Computed values

Within HSE06, Co on Ti's site in rutile TiO2 [P42/mnm] (charge +2, spin 3/2, about Cs symmetry, nucleus: O with 1 Co at 1.83 Å and 2 Ti at 2.17 to 2.20 Å, with the most spin, mean of 2 alike) (remark: a lower, rearranged state exists) is found to have an isotropic ¹⁷O HFCC of -18.6 MHz, an axial component of the ¹⁷O hyperfine tensor, (A∥ − A_iso)/2 of -41.4 MHz, a ¹⁷O NQCC of -11.6 MHz, a ηQ of 0.62, a Voronoi spin population of the atom of 0.832 electrons and a s-projected spin magnetization within the atom's PAW sphere of 0.013 electrons.

Within r²SCAN+rVV10, the Rh(100) surface carrying 13.9 adsorbed nitrogen atoms per nm², with no termination before adsorption (1.15 nm² surface cell) (remark: a rebuilt layer, which a real surface needn't reach; its electronic state is in doubt; r2SCAN+rVV10's magnetism here may be an artefact) is found to have a mean Bader charge before modification of surface Rh bonded to 1 N of the added atoms of 0.05 e, an average Bader charge on surface Rh atoms with 1 added N, after surface modification of 0.14 e, an average initial length of the Rh–Rh back bonds left unbroken by the modification, for surface Rh atoms that bond to 1 added N of 2.669 Å and an average backbond length to Rh after the modification for surface Rh bound to 1 of the added N (intact backbonds only) of 2.767 Å.

The reaction Sn-O + CH3OH → Sn-OCH3 + H-O of one molecule with one Sn-O bond in glassy SnO₂ (one bond chosen as representative, 2.13 Å long, coordination 6 O at the attacked Sn and 3 Sn at the leaving O, angles to the bond at that O 99° and 105°) was studied in PBE0-D3(BJ) on r²SCAN+rVV10 geometries (remark: a learned potential made the glass; the molecule falls apart with no barrier; the attacked bond doesn't fully break), where its calculated Γ-point band gap of the product supercell equals 2.92 eV.

Within HSE06 ΔSCF on r²SCAN+rVV10 geometries, a C atom (in C2H5Zn; bonded to 3 H and C) of the adsorbed product of the step O-H* + ZnEt2 → O-ZnEt* + C2H6 on β-Si₃N₄(0001) surface with 6.0 OH and 6.0 NH groups per nm² (surface coverage 0.67 nm⁻²) (remark: not checked against measurements; the surface is metastable, as it has a lower form; the product may have lower forms) is found to have a C 1s chemical shift with respect to C bonded to 3 H and C in diethylzinc vapor of -0.34 eV.